First-principles data

crystal & space group & case & method & result \\
\hline
strontium zinc bismuth nitride (Sr$_{2}$ZnBiN) & P2$_{1}$/m, No. 11 & (10-1) surface plane, Bi termination above Sr & r²SCAN+rVV10 & average surface stress (f$_{xx}$ + f$_{yy}$)/2 (positive in tension) 0.2 N/m \\
titanium cobalt germanide (TiCoGe) & P-62m, No. 189 & (0001) surface plane, Ti$_{3}$Ge termination above Co$_{3}$Ge$_{2}$ & r²SCAN & WF 4.0 eV \\